{"formula": "Nb2Ni2GeSi", "sg": "P4mm, tetragonal", "case": "Ta dopant on a Nb site (next to 4 Ge, 4 Nb, 4 Ni and 1 Si), site fraction 1/8", "xc": "r²SCAN+SOC", "substitution energy [eV]": 0.26}
{"formula": "In7GaAs6Sb2", "sg": "Pm, monoclinic", "case": "Pb dopant on an In site (site 6 of 7), site fraction 1/14", "xc": "vdW-DF2", "remark": "doubtful: it includes the strain energy of another functional's geometry", "substitution energy [eV]": 0.69}
{"formula": "ScIr2In", "sg": "Fm-3m", "case": "Sn substituting for In, 1 in 8", "xc": "PET-MAD-S 1.6 (machine-learned potential)", "substitution energy [eV]": -0.06}
{"formula": "Ga8PAs7", "sg": "R3", "case": "Al substituting for Ga (site 2 of 4), 1 in 16", "xc": "r²SCAN+D3(BJ)-ATM", "substitution energy [eV]": -0.28}
{"formula": "La4BiAs2", "sg": "P21/m, monoclinic", "case": "Al dopant on an As site, site fraction 1/8", "xc": "r2SCAN", "substitution energy [eV]": 3.59}
{"formula": "Ba3Ge2Si2", "sg": "Immm", "case": "As substituting for Si, 1 in 10", "xc": "r2SCAN", "remark": "doubtful: the cells may differ in a second way, such as a distortion that only some of them made, so their differences needn't come from the stated change", "substitution energy [eV]": -0.66}
{"formula": "MgYAu2", "sg": "Fm-3m, cubic", "case": "In dopant on a Mg site, site fraction 1/8", "xc": "PBEsol", "substitution energy [eV]": 0.09}
{"formula": "cadmium selenide (CdSe)", "sg": "Fm-3m, cubic", "case": "S dopant on a Se site, site fraction 1/27", "xc": "PBEsol", "substitution energy [eV]": -0.11}
{"formula": "LaMnIn5", "sg": "P4/mmm", "case": "Hg substituting for In (12-fold site), 1 in 20", "xc": "PET-OMat-S (machine-learned potential)", "substitution energy [eV]": 0.12}
{"formula": "YCuO3", "sg": "Pnma, orthorhombic", "case": "Hf dopant on an Y site, site fraction 1/8", "xc": "HSE06", "remark": "doubtful: it includes the strain energy of another functional's geometry", "substitution energy [eV]": -1.04}
{"formula": "NaBaIrH6", "sg": "F-43m, cubic", "case": "Ru dopant on an Ir site, site fraction 1/4", "xc": "r2SCAN", "substitution energy [eV]": 2.75}
{"formula": "Ba2Se3S", "sg": "P1, triclinic", "case": "As dopant on a Se site (site 2 of 3), site fraction 1/18", "xc": "MACE-MPA-0 (machine-learned potential)", "substitution energy [eV]": 0.82}
{"formula": "TaAt4", "sg": "C2/m, monoclinic", "case": "Te dopant on an At site (site 3 of 3), site fraction 1/24", "xc": "rev-vdW-DF2", "remark": "doubtful: it includes the strain energy of another functional's geometry", "substitution energy [eV]": 0.87}
{"formula": "Ba3Sr4O7", "sg": "Immm", "case": "Se substituting for O (site 4 of 4), 1 in 14", "xc": "SevenNet-0 (machine-learned potential)", "substitution energy [eV]": 2.27}
{"formula": "Cd2GeAs4", "sg": "Pnma", "case": "Ag substituting for Cd, 1 in 8", "xc": "HSE06", "substitution energy [eV]": 0.87}
{"formula": "LaNbPO", "sg": "P4/nmm", "case": "S substituting for O, 1 in 8", "xc": "HSE06", "substitution energy [eV]": 4.24}
{"formula": "Si3C", "sg": "P-6m2, hexagonal", "case": "P dopant on a C site, site fraction 1/8", "xc": "HSE06", "substitution energy [eV]": -1.84}
{"formula": "Cd5ZnS4Se2", "sg": "Pmm2, orthorhombic", "case": "In dopant on a Cd site (next to 2 S and 2 Se), site fraction 1/20", "xc": "PBEsol", "substitution energy [eV]": 0.73}
{"formula": "Hf2PdAu3", "sg": "P4mm, tetragonal", "case": "Ti dopant on a Hf site (next to 9 Au and 1 Pd), site fraction 1/8", "xc": "vdW-DF2", "remark": "doubtful: it includes the strain energy of another functional's geometry", "substitution energy [eV]": 0.45}
{"formula": "tetragonal SrHfO3", "sg": "I4/mcm", "case": "Bi substituting for Hf, 1 in 8", "xc": "SevenNet-l3i5 (machine-learned potential)", "substitution energy [eV]": 8.65}
{"formula": "BaCu2Al3", "sg": "Cmcm", "case": "Zn substituting for Cu, 1 in 8", "xc": "r2SCAN", "substitution energy [eV]": 0.27}
{"formula": "LaIr2CoAl4", "sg": "R-3m, rhombohedral", "case": "Fe dopant on an Ir site, site fraction 1/8", "xc": "HSE06", "substitution energy [eV]": 3.47}
{"formula": "HfP2S6", "sg": "Fdd2, orthorhombic", "case": "As dopant on a P site, site fraction 1/8", "xc": "r2SCAN", "substitution energy [eV]": 1.06}
{"formula": "Au4Ag", "sg": "I4/mmm", "case": "In substituting for Ag, 1 in 5", "xc": "vdW-DF-cx", "remark": "doubtful: it includes the strain energy of another functional's geometry", "substitution energy [eV]": -0.40}
{"formula": "WPt6Cu", "sg": "P4/mmm, tetragonal", "case": "Ag dopant on a Cu site, site fraction 1/4", "xc": "r2SCAN", "substitution energy [eV]": 0.45}
{"formula": "D024 TiPd3", "sg": "P63/mmc, hexagonal", "case": "As dopant on a Ti site (site 2 of 2), site fraction 1/12", "xc": "r2SCAN", "substitution energy [eV]": 1.90}
{"formula": "NbIrNiZn", "sg": "I-4m2", "case": "Al substituting for Ni, 1 in 8", "xc": "r2SCAN", "substitution energy [eV]": 0.17}
{"formula": "Ti2AlC MAX phase", "sg": "P63/mmc", "case": "Zn substituting for Ti, 1 in 16", "xc": "PBEsol", "substitution energy [eV]": 3.24}
{"formula": "Ni2GaO4", "sg": "I41/amd, tetragonal", "case": "Fe dopant on a Ga site, site fraction 1/4", "xc": "rMS-RPBEl", "remark": "doubtful: it includes the strain energy of another functional's geometry", "substitution energy [eV]": 1.60}
{"formula": "manganese(II) selenide (MnSe)", "sg": "P4/nmm, tetragonal", "case": "Bi dopant on a Mn site, site fraction 1/16", "xc": "LDA", "remark": "doubtful: it includes the strain energy of another functional's geometry", "substitution energy [eV]": 2.69}
{"formula": "hcp aluminum", "sg": "P63/mmc, hexagonal", "case": "substitutional Au, site fraction 1/36", "xc": "WC", "remark": "doubtful: it includes the strain energy of another functional's geometry", "substitution energy [eV]": -0.56}
{"formula": "PtAg3", "sg": "P-6m2, hexagonal", "case": "Ni dopant on a Pt site, site fraction 1/9", "xc": "PBEsol", "substitution energy [eV]": 0.67}